C14H15O22S4Sc3 (P-1) was studied in DFT-HSE06, where its calculated bandgap energy equals 4.58 eV.
Within DFT-HSE06, huntite-type YbAl3(BO3)4 is found to have a calculated bandgap energy of 3.96 eV.
Cs4Co3F10 (P-1) was studied in DFT-HSE06, where its calculated bandgap energy equals 4.76 eV.
Rb2Cu3NpF12 (C2) was studied in DFT-HSE06, where its calculated bandgap energy equals 3.94 eV.
Ba2CaCoV2F14 (C2/c) was studied in DFT-HSE06, where its calculated bandgap energy equals 3.65 eV.
NiPtTe2 (R3m) was studied in r²SCAN+rVV10, where its calculated bandgap energy equals 0.00 eV.
Sr9Co2Mn5O21 (C2/c) was studied in DFT-HSE06, where its calculated bandgap energy equals 3.49 eV.
C32H26CoF6N2O6 (P-1) was studied in DFT-HSE06, where its calculated bandgap energy equals 3.29 eV.
TiOs3Be8 (P3m1) was studied in DFT-r2SCAN, where its calculated bandgap energy equals 0.00 eV.
K2PdF4 (C2/m) was studied in GW (G₀W₀@r²SCAN), where its calculated bandgap energy equals 6.33 eV.
Tl6In3Br14 (P3) was studied in DFT-HSE06, where its calculated bandgap energy equals 0.89 eV.
Within DFT-HSE06, Gd2CrSbO7 (Imma) is found to have a calculated bandgap energy of 3.34 eV.
Within DFT-HSE06, Te (R-3) is found to have a calculated bandgap energy of 0.89 eV. In experiments on Te (P3121), the band gap is 0.33 eV (298 K).
Within r²SCAN+U+rVV10, Tl2WOF5 (I4mm) is found to have a calculated bandgap energy of 2.79 eV.
IrAg2Zn5 (I4/mmm) was studied in DFT-r2SCAN, where its calculated bandgap energy equals 0.00 eV.
KAg2SnF8 (P2/m) was studied in DFT-r2SCAN, where its calculated bandgap energy equals 0.64 eV.
Ag2Mn2TaS6 (C2/m) was studied in DFT-HSE06, where its calculated bandgap energy equals 0.00 eV.
RbPb2YF8 (Pmmm) was studied in DFT-HSE06, where its calculated bandgap energy equals 5.69 eV.
Rb3Np2PuS6 (C2/m) was studied in DFT-HSE06, where its calculated bandgap energy equals 1.43 eV.
Within r²SCAN+U, Co3PaO6 (P-1) is found to have a calculated bandgap energy of 1.05 eV.
Gd2Ag2SeS3 (Cm) was studied in DFT-HSE06, where its calculated bandgap energy equals 2.03 eV.
Within DFT-HSE06, TlGdBeF6 (P21/m) is found to have a calculated bandgap energy of 6.74 eV.
Within DFT-HSE06, Ba2RhAuAs2 (P-6m2) is found to have a calculated bandgap energy of 0.00 eV.
SrO2 (Pnma) was studied in DFT-HSE06, where its calculated bandgap energy equals 4.25 eV.
K3Al2Bi3 (Cmcm) was studied in DFT-HSE06, where its calculated bandgap energy equals 0.80 eV.
YPdAg (I4mm) was studied in DFT-r2SCAN, where its calculated bandgap energy equals 0.00 eV.
Within DFT-r2SCAN, BaPaUO6 (P-31c) is found to have a calculated bandgap energy of 1.50 eV.
SrAg4Sb2 (R-3m) was studied in DFT-HSE06, where its calculated bandgap energy equals 0.00 eV.
ZrFeNi (Imma) was studied in DFT-r2SCAN, where its calculated bandgap energy equals 0.00 eV.
Within DFT-HSE06, TiFe3Si2 (P-3m1) is found to have a calculated bandgap energy of 1.23 eV.
Within DFT-r2SCAN, Sr2O(SO4) (C2/m) is found to have a calculated bandgap energy of 3.56 eV.
Within DFT-HSE06, Y2Ni3P4 (P-4m2) is found to have a calculated bandgap energy of 0.00 eV.